compound; case; method; net Bader charge of the molybdenum atom in the ground state [e]; atoms-in-molecules (AIM) charge on Mo with the core vacancy present and its charge counted [e]
pristine Mo(110); "surface Mo atom (bonded to 10 Mo, and to O of the adsorbate; 0.2 Å above the adsorbate-free surface's top heavy atom) beside intact adsorbed benzaldehyde, 0.89 nm⁻² coverage"; r²SCAN on r²SCAN+rVV10 geometries; 0.41; -0.03